At the PBEsol on rescaled r2SCAN geometries level, the bound vacancy–argon pair in hexagonal Ru [P6_3/mmc] (vacancies in equilibrium, under 1 bar of Ar, if no compound forms) (remark: not checked against measurements) shows a log₁₀ solubility of Ar (Ar/host atomic ratio) at 100 °C of -122.9, a log₁₀ solubility of Ar (Ar/host atomic ratio) at 400 °C of -70.9 and a log₁₀ solubility of Ar (Ar/host atomic ratio) at 800 °C of -46.7. According to r2SCAN+rVV10 on rescaled r2SCAN geometries, an Ar interstitial in cubic RuSi [Pm-3m] (Ar takes a site of Si and pushes that atom out, under 1 bar of Ar, if no compound forms) (remark: not checked against measurements; the small cell strains the interstitial, raising its energy) has a log₁₀ solubility of Ar (Ar/host atomic ratio) at 100 °C of -188.8, a log₁₀ solubility of Ar (Ar/host atomic ratio) at 400 °C of -107.3 and a log₁₀ solubility of Ar (Ar/host atomic ratio) at 800 °C of -69.5.